Computed values

unimolecular rate theory on PBE0-D3(BJ) predicts that gaseous Cu(iPr-amd) (10 Pa in 100 Pa of N2, iPr-amd: N,N'-diisopropylacetamidinate) (remark: the same calculation in ωB97M-V missed its lab check on main-group rates; the vapour is mostly oligomers, which may decompose faster; faster routes may be missing) has a log10 of the total one-step unimolecular decomposition rate by way of monomers in s⁻¹ (100 °C) of -20.9, a log10 of the total one-step unimolecular decomposition rate by way of monomers in s⁻¹ (200 °C) of -11.1, a log10 of the total one-step unimolecular decomposition rate by way of monomers in s⁻¹ (300 °C) of -4.8, a log10 of the total one-step unimolecular decomposition rate by way of monomers in s⁻¹ (400 °C) of -1.2 and a temperature at which the total one-step unimolecular decomposition rate by way of monomers reaches 0.01 s⁻¹ of 375 °C.